compound; symmetry; case; theory; remark; IP [eV]
monoclinic AsSe3Tl(100) slab; P21; 14.3 Å film; GGA-PBEsol; -; 4.71
orthorhombic LiRb2S4V(010) slab; Fddd; 9.8 Å film; HISS; -; 5.96
orthorhombic ClScSe; Pmmn; ultrathin sheet, 2 layers; DFT-LDA; -; 6.07
trigonal AsBaO6Sb(11-20) slab; P312; 7.7 Å film; HSE; -; 7.99
tetragonal PbSe5Sr4(100) slab; I4/m; 19.6 Å film; HSE; -; 4.63
tetragonal double perovskite barium holmium tantalate(100) slab; -; 5.9 Å film; GGA-PBEsol; -; 3.61
tetragonal sodium aluminum iodide(100) slab; I-4; 7.1 Å film; DFT-LDA; -; 6.70
trigonal Cd2MgSe3(10-10) slab; P-3m1; 10.3 Å film; HSE; -; 5.37
triclinic ordered In0.5Al0.5Se(010) slab; P-1; 15.1 Å film; HSE; -; 5.33
Mo2SSe2Te; -; ultrathin sheet; TASK; doubtful; 5.42
tetragonal MgN4WZn2(100) slab; I-42m; 9.4 Å film; GGA-PBEsol; -; 5.81
LuAgTe2; P-3m1; (10-10) surface, 11.1 Å film; r²SCAN; -; 5.26
BaPb4Se5; Immm; (010) surface, 12.4 Å film; r²SCAN; -; 4.39
GaPbIO6; P312; (11-20) surface, 10.3 Å film; BLYP; -; 6.78
orthorhombic MgO3Sn2; Pmm2; ultrathin sheet, 2 layers; HSE06+D3; doubtful; 3.63
orthorhombic BaCaSn(001) slab; Pnma; 4.8 Å film; HSE03; -; 2.27